| Compound | Space group | Method | Result |
|---|---|---|---|
| DyAuSn | P6₃mc, no. 186 | r²SCAN | volume 23 Å³/atom |
| Ni₅Zn₂As | I4/mmm, no. 139 | r²SCAN | states at the Fermi level 0.60 per eV per atom |